First-principles data

At the r2SCAN meta-GGA level, Sn0.43Ga0.36In0.21O1.72 glass (remark: a learned potential made the glass) shows an ε(0) of 14.5. According to r2SCAN+rVV10, Y0.4Zr0.31Ta0.29O1.945 glass (remark: a learned potential made the glass) has a density ρ of 6.305 g/cm^3, a Young's modulus E of 121 GPa, a ⟨CN_cation⟩ of 6.44, an average bond length of 2.170 angstrom and an E_form of -3.56 eV per atom. At the r2SCAN meta-GGA level, Al0.5Ta0.5O2 glass (remark: a learned potential made the glass) shows an ε(0) of 11.7. According to r2SCAN+rVV10, amorphous Zr60Al18Nb13Ta9 oxide (remark: a learned potential made the glass) has a density ρ of 5.404 g/cm^3, a Young's modulus E of 130 GPa, a ⟨CN_cation⟩ of 6.12, an average bond length of 2.062 angstrom and an E_form of -3.41 eV per atom. At the r2SCAN meta-GGA level, Zn0.63Sn0.22In0.15O1.29 glass (remark: a learned potential made the glass) shows an ε(0) of 13.3. At the r2SCAN+rVV10 level, SiSrAlOxNy glass (Si:Sr:Al = 70:24:6, O:N = 32:68) (remark: a learned potential made the glass) shows a density ρ of 3.318 g/cm^3, a Young's modulus E of 131 GPa, a ⟨CN_cation⟩ of 4.68, an average bond length of 2.070 angstrom and an E_form of -1.78 eV per atom. According to r2SCAN with HSE06's shift, amorphous Ga83Zr17 oxide (remark: a learned potential made the glass) has a RI at 633 nm of 1.937. At the HSE06 hybrid DFT level, amorphous Ge30Ga8Se44S18 (remark: a learned potential made the glass) shows a computed electronic band gap ignoring tail states of 2.32 eV. According to r2SCAN meta-GGA, amorphous Zr65Hf27Ba8 oxide (remark: a learned potential made the glass) has an ε(0) of 20.6. At the r2SCAN with HSE06's shift level, Hf0.52Si0.28Ta0.2O2.1 glass (remark: a learned potential made the glass) shows a computed optical band gap Eg from the Tauc plot of 5.29 eV and a RI at 633 nm of 1.906. At the r2SCAN+rVV10 level, Hf0.53Si0.4Zr0.07O2 glass (remark: a learned potential made the glass) shows a density ρ of 6.309 g/cm^3, a Young's modulus E of 118 GPa, a ⟨CN_cation⟩ of 5.38, an average bond length of 1.963 angstrom and an E_form of -3.38 eV per atom. At the r2SCAN with HSE06's shift level, La0.75Al0.25O1.5 glass (remark: a learned potential made the glass) shows a computed optical band gap Eg from the Tauc plot of 5.15 eV and a RI at 633 nm of 1.993. At the r2SCAN+rVV10 level, amorphous B68Ge16Si16 oxide (remark: a learned potential made the glass) shows a density ρ of 2.341 g/cm^3, a Young's modulus E of 35.2 GPa, a ⟨CN_cation⟩ of 3.32, an average bond length of 1.490 angstrom and an E_form of -2.45 eV per atom. At the r2SCAN+rVV10 level, BaZrHfOxNy glass (Ba:Zr:Hf = 36:33:31, O:N = 70:30) (remark: a learned potential made the glass) shows a density ρ of 6.476 g/cm^3, a Young's modulus E of 82.9 GPa, a ⟨CN_cation⟩ of 5.91, an average bond length of 2.388 angstrom and an E_form of -2.88 eV per atom. At the r2SCAN meta-GGA level, Zr0.65Ta0.35O2.175 glass (remark: a learned potential made the glass) shows an ε(0) of 22.5. At the r2SCAN meta-GGA level, AlSiBaOxNy glass (Al:Si:Ba = 58:35:7, O:N = 60:40) (remark: a learned potential made the glass) shows an ε(0) of 8.86.